[HSE06] La/Mo co-doped tetragonal Hf0.5Zr0.5O2 (P42/nmc) with 12.5% La and 6.25% Mo on the cation sites, stress-free, one quasi-random Hf13Zr13La4Mo2O64 cell (remark: the same calculation in r2SCAN+rVV10 missed its lab check; the tetragonal cell is distorted, and is tetragonal only on average): average low-frequency dielectric constant at constant strain = 32.5, lowest principal low-frequency permittivity at constant strain, electronic plus ionic = 22.2, intermediate principal clamped static permittivity ε^S = 36.1, largest principal static relative permittivity ε^S = 39.0
[LDA] polar Pca2₁ phase of Hf0.5Zr0.5O2 with 6.25 cat.% Sc and Cl on 3.12% of anion sites, stress-free, one quasi-random Hf15Zr15Sc2O62Cl2 cell: average low-frequency dielectric constant at constant strain = 23.2, long-axis (a) static dielectric constant, strain-clamped = 20.6, static dielectric constant along b at fixed strain = 24.8, low-frequency dielectric constant along [001], the polar axis, at constant strain = 24.1